{"formula": "Sr4Fe2NiPtO12", "sg": "I4/mmm", "xc": "GGA-PBE", "density of states within about 0.4 eV of the Fermi level [states/eV per atom]": 0.433, "spin polarisation near the Fermi level [%]": -38.88, "largest spin moment on one atom [μB]": 2.629}
{"formula": "Cu4Ni", "sg": "C2/m, no. 12", "xc": "LDA", "formation energy [eV per atom]": 0.00}
{"formula": "HgCdTe2", "sg": "Pmc2_1, no. 26", "xc": "r²SCAN", "lattice constant a [Å]": 4.643, "lattice constant b [Å]": 8.023, "lattice constant c [Å]": 7.614, "density [g/cm³]": 6.654, "mean distance to the nearest neighbour [Å]": 2.841, "shortest distance between two atoms [Å]": 2.838}
{"formula": "calcium diiodide", "sg": "Pnnm, no. 58", "xc": "HSE06@PBE", "calculated band gap [eV]": 4.73, "experiment": "CaI2 (P-3m1): band gap = 6.0 eV"}
{"formula": "(101) cadmium indium selenide surface", "sg": "I-42m, no. 121", "case": "15.9-Å-thick slab", "xc": "optB86b-vdW", "remark": "doubtful: it includes the strain energy of another functional's geometry", "surface energy [J/m²]": 0.57}
{"formula": "AlIn5WO12", "sg": "P1", "xc": "TPSS", "remark": "doubtful", "hole mass (harmonic mean over directions) [m_e]": 2.953}
{"formula": "(110) CoVSi surface", "sg": "F-43m, no. 216", "case": "7.7-Å-thick slab", "xc": "r²SCAN", "surface energy [J/m²]": 2.95}
{"formula": "Ti3HfSi8", "sg": "Amm2, no. 38", "case": "V_Si× (next to 2 Hf, 4 Si and 2 Ti), 36 atoms per supercell", "xc": "vdW-DF-C09", "density of states within about 0.4 eV of the Fermi level [states/eV per atom]": 0.298}
{"formula": "W3NbS3Se4Te", "sg": "Cm, no. 8", "xc": "r2SCAN+D3(BJ)", "mean distance from W to its 6 nearest neighbours [Å]": 2.525, "mean distance from Nb to its 6 nearest neighbours [Å]": 2.517}
{"formula": "TiGeO4", "sg": "Cmmm", "case": "(010) surface, 12.9 Å film", "xc": "r²SCAN", "mean distance to the nearest neighbour [Å]": 1.864, "distance between the film's outermost nuclei [Å]": 12.33, "shortest distance between two atoms [Å]": 1.797}
{"formula": "TaSiC2", "sg": "P3m1, no. 156", "case": "Al_Si (site 3 of 3), dopant: Al, 16.7%", "xc": "AM05", "density of states within about 0.4 eV of the Fermi level [states/eV per atom]": 0.313}
{"formula": "Al6PN2As3", "sg": "P31m, no. 157", "xc": "GGA-PBE", "bulk modulus [GPa]": 91}
{"formula": "(100) Sn2Ag2Sr surface", "sg": "I4/mmm, no. 139", "case": "9.2-Å-thick slab", "xc": "LDA", "mean distance to the nearest neighbour [Å]": 2.826, "distance between the film's outermost nuclei [Å]": 7.717, "shortest distance between two atoms [Å]": 2.687}
{"formula": "fcc aluminium", "case": "In_Al, dopant: In, 12.5%", "xc": "GGA-PBE", "lattice constant a [Å]": 4.150, "mean distance from the doped site to its 12 nearest neighbours [Å]": 2.935, "change in volume per atom [%]": 8.410}
{"formula": "Ge3Si", "sg": "P6_3mc, no. 186", "case": "As_Ge (next to 1 Ge and 3 Si), doped at 1 in 24, biaxially strained by -1.6% in the (0001) plane", "xc": "SCAN", "calculated gap between filled and empty levels [eV]": 0.000}
{"formula": "(110) InScN2 surface", "sg": "P4/mmm, no. 123", "case": "4.6-Å-thick slab", "xc": "PET-OMAD-S (machine-learned potential)", "surface energy [J/m²]": 1.02}
{"formula": "(11-20) W2Ti surface", "sg": "P-3m1, no. 164", "case": "6.7-Å-thick slab", "xc": "GGA-PBEsol", "mean distance to the nearest neighbour [Å]": 2.654, "distance between the film's outermost nuclei [Å]": 4.521, "shortest distance between two atoms [Å]": 2.627}
{"formula": "Fe", "case": "(001) film, about 8 Å thick, with Co for the outermost Fe", "xc": "LDA", "remark": "doubtful: the cells may be in different spin or electronic states, so their differences needn't come from the stated change", "density of states within about 0.2 eV of the Fermi level [states/eV per atom]": 1.702}
{"formula": "CdZn5S6", "sg": "P3m1", "case": "neutral Li interstitial, 36-atom cell, from the pure elements", "xc": "PBEsol+D3(BJ)", "remark": "doubtful: it includes the strain energy of another functional's geometry", "formation energy [eV]": 0.16}
{"formula": "(101) tetragonal platinous sulfide surface", "case": "12.1-Å-thick slab", "xc": "LAK", "electron affinity [eV]": 4.70}
{"formula": "Mo3ZrTe8", "sg": "Pm, no. 6", "case": "Br_Te (site 3 of 8), site fraction 1/16", "xc": "r2SCAN+rVV10", "density of states within about 0.4 eV of the Fermi level [states/eV per atom]": 0.485}
{"formula": "zircon-type scandium(III) phosphate", "sg": "I4_1/amd, no. 141", "xc": "r²SCAN", "formation energy [eV per atom]": -3.17}
{"formula": "Sn3TiS4Te3Se", "sg": "Cm, no. 8", "xc": "r²SCAN", "mean distance from Te to its 4 nearest neighbours [Å]": 3.019, "mean distance from Se to its 4 nearest neighbours [Å]": 2.895}
{"formula": "Al3InN4", "sg": "P3m1, no. 156", "case": "Si_Al (site 1 of 3), dopant: Si, 8.33%", "xc": "PBEsol+D3(BJ)", "calculated widest gap near the Fermi level [eV]": 0.806, "calculated gap between filled and empty levels [eV]": 0.000}
{"formula": "(10-10) wurtzite cadmium(II) sulfide surface", "case": "10.7-Å-thick slab", "xc": "GGA-PBEsol", "surface energy [J/m²]": 0.39}
{"formula": "(001) yttrium orthoniobate surface", "sg": "P2/c, no. 13", "case": "10.5-Å-thick slab", "xc": "GGA-PBEsol", "surface energy [J/m²]": 1.02}
{"formula": "MgCdZn4O6", "sg": "P1", "case": "Al substituting for Zn (site 4 of 4), 1 in 8", "xc": "GGA-PBEsol", "substitution energy [eV]": -2.73}
{"formula": "TiZr3Se8", "case": "2D sheet", "xc": "GGA-PBEsol", "formation energy [eV per atom]": -1.25}
{"formula": "Y4InCu3", "sg": "Im-3m", "xc": "GGA-PBEsol", "density of states within about 0.4 eV of the Fermi level [states/eV per atom]": 0.869, "shear modulus (Hill average) [GPa]": 37.93, "Young's modulus (Hill average) [GPa]": 96.89, "energy of mixing from YCu and YIn in the Pm-3m structure [meV/atom]": 56.88, "Poisson's ratio (Hill average)": 0.277, "longitudinal speed of sound in a polycrystal [km/s]": 4.424}
{"formula": "(001) theta-aluminium oxide surface", "case": "21.9-Å-thick slab", "xc": "r2SCAN+D4", "electron affinity [eV]": 3.28, "experiment": "Al2O3 (amorphous): electron affinity = 3 eV"}
{"formula": "SnSi4C3Ge2", "sg": "R3m, no. 160", "case": "P_Ge (site 1 of 2), site fraction 1/8", "xc": "GGA-PBE", "lattice constant a [Å]": 3.492, "lattice constant c [Å]": 44.24, "mean distance from the doped site to its 4 nearest neighbours [Å]": 2.257, "change in volume per atom [%]": -1.123}
{"formula": "Zr2GeSi3N8", "sg": "R-3m, no. 166", "xc": "revPBE", "electron effective mass [electron masses]": 0.56}